DFT results

ScAlGe, (100) film, about 8 Å thick (on the ordered crystal's own axes) | GGA-PBEsol | average DOS within approximately ±0.2 eV of the Fermi level 0.521 states/eV per atom
MgYPt2 in Fm-3m, (110) surface, 9.4 Å film | LDA | average DOS within approximately ±0.2 eV of the Fermi level 0.462 states/eV per atom
BaCoAuP in P4/nmm, (100) surface, 5.7 Å film | LDA | average DOS within approximately ±0.2 eV of the Fermi level 0.600 states/eV per atom | maximum spin magnetic moment on a single atom 0.000 μB
molybdenum oxide (MoO2), (110) slab, thickness ≈ 10 Å, Se substituted for the outermost O | HSE06 | average DOS within approximately ±0.2 eV of the Fermi level 0.347 states/eV per atom
ZrTa2Al4 intermetallic in I4/mmm, no. 139, (101) surface plane, 4.2 Å thick | r2SCAN+SOC | average DOS within approximately ±0.2 eV of the Fermi level 0.826 states/eV per atom
copper platinum antimonide (CuPtSb) in F-43m, no. 216, (110) surface plane, 6.4 Å thick | GGA-PBEsol | average DOS within approximately ±0.2 eV of the Fermi level 0.380 states/eV per atom
FeCoPd2 intermetallic in I4/mmm, no. 139, (100) surface plane, 5.6 Å thick | GGA-PBEsol | average DOS within approximately ±0.2 eV of the Fermi level 1.231 states/eV per atom | spin polarization ratio near the Fermi energy -76.09 %
La3PAs2 in Immm, no. 71, (001) surface plane, 6.4 Å thick | r²SCAN | average DOS within approximately ±0.2 eV of the Fermi level 0.495 states/eV per atom
titanium tungsten oxide (TiWO3) in C2/m, no. 12 | SCAN+rVV10 | average DOS within approximately ±0.2 eV of the Fermi level 0.563 states/eV per atom
ThCuPO in P4/nmm, no. 129 | BEEF-vdW | average DOS within approximately ±0.2 eV of the Fermi level 0.048 states/eV per atom
scandium rhodium silicide (ScRh2Si2) in I4/mmm, no. 139, (100) surface plane, 5.9 Å thick | r2SCAN+rVV10 | average DOS within approximately ±0.2 eV of the Fermi level 0.474 states/eV per atom
LaIrSbO in P4/nmm, (100) surface, 12.6 Å film | r²SCAN | average DOS within approximately ±0.2 eV of the Fermi level 0.262 states/eV per atom
niobium vanadium carbide (NbVC) in C2/m, no. 12 | r²SCAN | average DOS within approximately ±0.2 eV of the Fermi level 0.464 states/eV per atom
TiPd8 intermetallic in I4/mmm, no. 139, (001) surface plane, 7.7 Å thick | MS-PBEl | average DOS within approximately ±0.2 eV of the Fermi level 0.949 states/eV per atom
BaCaIrGa intermetallic in R3m, no. 160 | HSE06 | average DOS within approximately ±0.2 eV of the Fermi level 0.649 states/eV per atom | avg. Fermi velocity vF 3.401 10⁵ m/s
thallium cobalt chloride (TlCoCl3) in P6_3/mmc, no. 194, (10-10) surface plane, 17.6 Å thick | GGA-PBEsol | average DOS within approximately ±0.2 eV of the Fermi level 0.814 states/eV per atom | spin polarization ratio near the Fermi energy -91.04 % | maximum spin magnetic moment on a single atom 2.434 μB
V7Pt intermetallic in I4/mmm, no. 139, (100) surface plane, 6.3 Å thick | GGA-PBEsol | average DOS within approximately ±0.2 eV of the Fermi level 1.387 states/eV per atom
Yb5Si3 in P63/mcm, (10-11) surface, 11.9 Å film | HSE06 | average DOS within approximately ±0.2 eV of the Fermi level 0.445 states/eV per atom
Nb2WCN2 in P-6m2, no. 187 | r2SCAN+SOC | average DOS within approximately ±0.2 eV of the Fermi level 0.242 states/eV per atom
Heusler TiCu2Al | r2SCAN+D3(BJ) | average DOS within approximately ±0.2 eV of the Fermi level 0.385 states/eV per atom | avg. Fermi velocity vF 5.471 10⁵ m/s
magnesium platinum gallium silicide (Mg4Pt2GaSi) in P-6m2, no. 187, (11-20) surface plane, 8.6 Å thick | r2SCAN+SOC | average DOS within approximately ±0.2 eV of the Fermi level 0.305 states/eV per atom
Zr2Ni3Sn2 intermetallic in R3m, no. 160 | r²SCAN | average DOS within approximately ±0.2 eV of the Fermi level 0.441 states/eV per atom
V3W2Mo3 intermetallic in Immm, no. 71 | HISS | average DOS within approximately ±0.2 eV of the Fermi level 0.464 states/eV per atom
Rb2WF4Cl2 in C2/m, no. 12 | r²SCAN | average DOS within approximately ±0.2 eV of the Fermi level 1.124 states/eV per atom